Calculated properties

ZrBa6O8 (space group Fm-3m, No. 225)
functional: r2SCAN+rVV10
shear modulus: 43 GPa
Young's modulus: 109 GPa

Cu2BaSb2 (space group P4/nmm, No. 129)
functional: DFT (r2SCAN)
shear modulus: 29 GPa
Young's modulus: 76 GPa

Ni2LaCa (space group Amm2, No. 38)
functional: DFT (r2SCAN)
shear modulus: 19 GPa
Young's modulus: 51 GPa

AgK3F6 (space group P2_1/c, No. 14)
functional: DFT (r2SCAN)
shear modulus: 13 GPa
Young's modulus: 34 GPa

AgTi2 (space group I4/mmm, No. 139)
functional: DFT (PBEsol)
shear modulus: 46 GPa
Young's modulus: 124 GPa

Fe2Ge3O8 (space group P4_32_12, No. 96)
functional: r2SCAN+U
shear modulus: 45 GPa
Young's modulus: 123 GPa

Ti3Se4 (space group C2/m, No. 12)
functional: DFT (r2SCAN)
shear modulus: 43 GPa
Young's modulus: 107 GPa

RuTaP (space group Pnma, No. 62)
functional: DFT (r2SCAN)
shear modulus: 126 GPa
Young's modulus: 330 GPa